DFT (PBEsol) predicts that Al2GaB2N5 (Cm, #8) has a lattice parameter a of 14.96 Å, a lattice constant b of 2.873 Å, a unit cell dimension c of 4.183 Å, a density of 4.141 g/cm3, a mean NN distance of 1.687 Å and a β (conventional cell) of 106.2 deg.

DFT (PBEsol) gives aluminum nitride (P63/mmc, #194) (input structure in space group P63/mmc) an energy difference ΔE with respect to the wurtzite phase of 674.5 meV atom⁻¹.